First-principles data

free-standing HfO2 slab (parent phase: polar orthorhombic Pca21, orientation: (011), cation layers: 8), polar axis: c, biaxial strain: +3%, adsorbates per 39 Å² cell: 1 OH⁻ (positive face) + 1 H⁺ (negative face) / r2SCAN+rVV10 (remark: not checked against measurements) / effective coordination number in cation layer 1 (counted from the polarization's positive face): 5.4 / effective coordination number in cation layer 2 (counted from the polarization's positive face): 6.5 / effective coordination number in cation layer 3 (counted from the polarization's positive face): 6.7 / effective coordination number in cation layer 4 (counted from the polarization's positive face): 6.5 / effective coordination number in cation layer 5 (counted from the polarization's positive face): 6.5 / effective coordination number in cation layer 6 (counted from the polarization's positive face): 6.4
free-standing Hf0.5Zr0.5O2 slab (parent phase: polar orthorhombic Pca21, orientation: (001), cation layers: 2), polar axis along c, alternating Hf and Zr planes, 2 H2O adsorbed on each surface and 1 H⁺ transferred from the positive to the negative surface per 26 Å² cell / r2SCAN+rVV10 (remark: not checked against measurements) / effective coordination number in cation layer 1 (counted from the polarization's positive face): 6.7 / effective coordination number in cation layer 2 (counted from the polarization's positive face): 6.8
free-standing ZrO2 slab (parent phase: polar orthorhombic Pca21, orientation: (101), cation layers: 8), polar direction [001], 1×2 periodicity, adsorbed F⁻ (positive face) and F substituting for lattice O (negative face), each at 1 per 74 Å² cell / r2SCAN+rVV10 (remark: not checked against measurements) / effective coordination number in cation layer 1 (counted from the polarization's positive face): 5.6 / effective coordination number in cation layer 2 (counted from the polarization's positive face): 6.4 / effective coordination number in cation layer 3 (counted from the polarization's positive face): 6.5 / effective coordination number in cation layer 4 (counted from the polarization's positive face): 6.6 / effective coordination number in cation layer 5 (counted from the polarization's positive face): 6.6 / effective coordination number in cation layer 6 (counted from the polarization's positive face): 6.7
5-cation-layer CeO2(100) slab (fluorite, Fm-3m) in vacuum, nothing adsorbed on either face / r2SCAN+rVV10 (remark: not checked against measurements) / effective coordination number in cation layer 1 (counted from the surface, mean of both faces): 5.3 / effective coordination number in cation layer 2 (counted from the surface, mean of both faces): 7.4 / effective coordination number in cation layer 3 (counted from the surface, mean of both faces): 7.7
free-standing TiO2(001) thin film (rutile, P42/mnm, 16 cation layers), nothing adsorbed on either face / r2SCAN+rVV10 (remark: not checked against measurements) / effective coordination number in cation layer 1 (counted from the surface, mean of both faces): 3.9 / effective coordination number in cation layer 2 (counted from the surface, mean of both faces): 4.9 / effective coordination number in cation layer 3 (counted from the surface, mean of both faces): 5.3 / effective coordination number in cation layer 4 (counted from the surface, mean of both faces): 5.5 / effective coordination number in cation layer 5 (counted from the surface, mean of both faces): 5.7 / effective coordination number in cation layer 6 (counted from the surface, mean of both faces): 5.7
free-standing SnO2(100) thin film (rutile, P42/mnm, 6 cation layers), 2×1 cell, with 1 × (O replaced by 2 F) on each face per 30 Å² cell / r2SCAN+rVV10 (remark: not checked against measurements) / effective coordination number in cation layer 1 (counted from the surface, mean of both faces): 5.3 / effective coordination number in cation layer 2 (counted from the surface, mean of both faces): 6.0 / effective coordination number in cation layer 3 (counted from the surface, mean of both faces): 6.0
a free-standing (11-20) film of 6 cation layers cut from wurtzite (P63mc) ZnO, bare / r2SCAN+rVV10 (remark: not checked against measurements) / effective coordination number in cation layer 1 (counted from the surface, mean of both faces): 3.0 / effective coordination number in cation layer 2 (counted from the surface, mean of both faces): 4.0 / effective coordination number in cation layer 3 (counted from the surface, mean of both faces): 4.0
free-standing wurtzite (P6_3mc) AlN(11-20) slab with 10 cation layers, 3 H2O adsorbed on each surface per 27 Å² cell / r2SCAN+rVV10 (remark: not checked against measurements) / effective coordination number in cation layer 1 (counted from the surface, mean of both faces): 3.8 / effective coordination number in cation layer 2 (counted from the surface, mean of both faces): 3.9 / effective coordination number in cation layer 3 (counted from the surface, mean of both faces): 4.0 / effective coordination number in cation layer 4 (counted from the surface, mean of both faces): 4.0 / effective coordination number in cation layer 5 (counted from the surface, mean of both faces): 4.0